Calculated properties

Formula & Space group & Case & Theory & Remark & Result \\
\hline
Al(111) (clean surface) & - & Sn atom (bonded to 2 N, and to Al of the surface) of intact adsorbed Sn(NMe2)4, coverage 0.91 per nm² & RPBE ΔSCF on r²SCAN+rVV10 geometries & its lab check passed, but had no case like this; partly dissociated, with a bond stretched by over 18%; its calibration, in a metal, may not carry over; at best metastable, as a reacted form is lower & Sn 3d5/2 binding energy (referenced to the Fermi level, calibrated to one measured line) 485.28 eV \\
CH$_{3}$CH$_{2}$CH$_{2}$* → CH$_{3}$CHCH$_{2}$* + H* on Hf/N-terminated HfN(100) & - & - & rev-vdW-DF2 & this method missed its lab check & transition-state energy relative to the adsorbed reactant 0.98 eV \\
amorphous In-Ga-Zn-O (In:Ga:Zn = 3:2:1) & - & In atom (bonded to 5 O; 3.94 Å from the defect) at an O vacancy (charge +2; the missing O was bonded to 1 In, 2 Ga and 1 Zn; nearest metals In at 2.3 Å, Ga at 2.3 Å, Ga at 2.4 Å, Zn at 2.9 Å and Ga at 3.0 Å) & LAK on r²SCAN geometries & such values missed their lab check, which had only other elements; a learned potential made the glass & ¹¹⁵In nuclear quadrupole coupling constant (C_Q) -320 MHz \\
ZrSi$_{2}$ (zirconium disilicide) & Cmcm, orthorhombic & unsupported (010) film with a thickness of 2.48 nm, made, 16 atomic layers, both faces Si-terminated and cut 2.14 Å above the next Zr layer & DFT (r2SCAN) & - & relaxed interlayer spacing d_1,2 (layers numbered from the top) 2.237 Å; relaxed interlayer spacing d_2,3 (layers numbered from the top) 0.663 Å; relaxed interlayer spacing d_3,4 (layers numbered from the top) 1.582 Å \\
perovskite BaTiO3 with 1 Ca for Ba and 1 Zr for Ti in 8 formula units & - & one quasi-random cell, stress-free, space group R3m, pseudocubic axes a ≤ b ≤ c & r²SCAN+rVV10 & not checked against measurements; the cell is polar, so this may be a frozen ferroelectric's response; includes local shifts around the defects & P$_{ion}$ (formal charges) 23.8 μC/cm² \\
homogeneous gas reaction in which WH$_{2}$Cl$_{3}$ and SiH$_{4}$ swap ligands to yield WH$_{3}$Cl$_{2}$ and SiH$_{3}$Cl & - & - & transition-state theory with Eckart tunneling on CCSD(T)//ωB97X-D3(BJ) & not checked against measurements; a structure keeps a stray imaginary mode; strong spin-orbit coupling is left out; its basis overbinds saddles with such heavy atoms, so the barrier is probably too low & log10 rate constant (cm3 molecule-1 s-1, 100 °C, high-P limit) -22.5; log10 rate constant (cm3 molecule-1 s-1, 200 °C, high-P limit) -20.7; log10 rate constant (cm3 molecule-1 s-1, 300 °C, high-P limit) -19.5; log10 rate constant (cm3 molecule-1 s-1, 400 °C, high-P limit) -18.7 \\
diamond cubic silicon & Fd-3m, cubic & substitutional gold paired with an interstitial lithium atom (Au$_{Si}$–Li$_{i}$), charge 0, spin 1, about C3v symmetry, nucleus: Si with 3 Si at 2.35 to 2.36 Å, 1 Au at 2.45 Å and 1 Li at 2.70 Å, 2.45 Å from the atom with the most spin, mean of 3 alike & r²SCAN on HSE06 geometries & the ground state is unsure; the isotropic part lacks core polarization & ²⁹Si isotropic hyperfine coupling constant -55.3 MHz; A$_{dip}$(²⁹Si) (A∥ = A$_{iso}$ + 2A_dip) -13.7 MHz \\
a-GaZnO (Ga:Zn = 1:1) & - & Ga atom (bonded to 4 O; 2.53 Å from the defect) at interstitial H (charge +1; as a hydroxyl; nearest metals Ga at 2.4 Å, Ga at 2.5 Å, Ga at 2.6 Å, Zn at 2.9 Å and Zn at 3.1 Å) & LAK on r²SCAN geometries & such values missed their lab check; a learned potential made the glass; includes a lasting rearrangement of the glass & NQCC C_Q for Ga-71 -20.9 MHz \\
bare θ-TaN(0001), ending in Ta & - & surface Ta atom (bonded to H and 3 N; level with the adsorbate-free surface's top heavy atom) beside reacted MeOH (split into CH3O (on Ta) and H (on Ta)), coverage 1.12 per nm² & RPBE ΔSCF on r²SCAN+rVV10 geometries & its lab check passed, but had no case like this; the surface is metastable, as it has a lower form; other products may be lower & tantalum 4f7/2 core-electron binding energy shift (ΔCEBE) from the same level in the substrate -0.84 eV \\
Al$_{3}$Hf & I4/mmm, tetragonal & freestanding NW (wire axis ∥ [100], D = 0.62 nm), D022 structure, 7 atoms per repeat, as Al5Hf2 & PBEsol + non-self-consistent spin-orbit coupling on rescaled r²SCAN geometries & run without spin, though it may be magnetic & density of states at the Fermi level 0.765 states/(eV atom) \\
N2 adsorbed on a free monolayer of WS2 & - & coverage 0.72 per nm², intact & r²SCAN+rVV10 & - & deformation energy of the substrate 0.00 eV; deformation energy of the adsorbate 0.00 eV; interaction energy of the strained adsorbate and surface in the distortion/interaction analysis -0.09 eV; nonlocal dispersion contribution to the adsorption energy -0.08 eV; ΔZPVE upon adsorption 0.01 eV; largest harmonic wavenumber of the adsorbed species 2423 cm-1 \\
alpha-quartz germanium dioxide & P3$_{1}$21, trigonal & hafnium at the germanium position paired with phosphorus at the germanium position (Hf$_{Ge}$–P$_{Ge}$), charge 0, spin 1/2, about C1 symmetry, nucleus: Ge with 3 O at 1.77 to 1.79 Å, with the most spin & PBEsol on HSE06 geometries & this charge is never the stable one & germanium-73 quadrupole coupling constant (QCC) 1.66 MHz; Voronoi spin population of the atom 0.453 electrons \\
SiH$_{3}$N(CH$_{3}$)$_{2}$* → SiH$_{2}$N(CH$_{3}$)$_{2}$* + H* on the Si-terminated CoSi$_{2}$(111) surface with 0.7 iPr-DAD/nm² preadsorbed & - & 1.49 nm² cell, iPr-dad: 1,4-diisopropyl-1,4-diazabutadiene & harmonic transition-state theory on rev-vdW-DF2 & this method missed its lab check on clean surfaces' barriers; it may split as it lands; the saddle is mainly another motion than the bond's breaking; may be too fast, as any rise to the separated fragments isn't counted & log₁₀ of the forward rate constant k$_{f}$ (s⁻¹) at 200 °C 7.3; log₁₀ of the forward rate constant k$_{f}$ (s⁻¹) at 300 °C 8.2; log₁₀ of the forward rate constant k$_{f}$ (s⁻¹) at 400 °C 8.8 \\
second saddle point on the aqueous F⁻ cleavage path of the Si-Si bond of SiF$_{3}$-SiH$_{2}$F (cluster model of silicon) & - & 3 further explicit waters, etchant at 1 mol/L, associative path; at this point: Si-O forms & ωB97M-V/SMD//B3LYP-D4 & - & WBI of the Si–Si bond to the leaving group 0.85; intrinsic atomic orbital partial charge on the central silicon atom 1.65 e; IAO charge on the leaving Si 0.78 e; forming-bond Si–O Wiberg index 0.15 \\
a-InGaO (In:Ga = 1:1) & - & O atom (bonded to 1 In and 2 Ga at 1.82 to 2.15 Å), defect-free, quenched sample 5 & LAK on r²SCAN geometries & such values missed their lab check; a learned potential made the glass & NQCC C_Q for ¹⁷O 4.72 MHz \\
BN (boron nitride) & F-43m, cubic & B primary knock-on atom (PKA), bonded to 4 N, 184-atom cell at 0 K, kicked along [-1 1 0.2], 43° from pointing at a bonded neighbour, on a line that passes 0.3 Å from the B atom 2.5 Å ahead & r²SCAN molecular dynamics & - & peak kinetic energy of any non-PKA atom (11.9 eV recoil) 1.6 eV; peak kinetic energy of any non-PKA atom (14.3 eV recoil) 1.8 eV; peak kinetic energy of any non-PKA atom (17.2 eV recoil) 2.1 eV; peak kinetic energy of any non-PKA atom (20.6 eV recoil) 5.6 eV; peak kinetic energy of any non-PKA atom (24.8 eV recoil) 4.1 eV; peak kinetic energy of any non-PKA atom (27.1 eV recoil) 3.4 eV \\